Computed values

crystal  space group  functional  remark  enthalpy of mixing ΔH_mix from the P4/mmm end members Ir2PdGa3 and Ir2PdIn3 [meV per atom]
Ir2PdIn2Ga  I4mm  AM05  doubtful: it includes the strain energy of another functional's geometry  30.42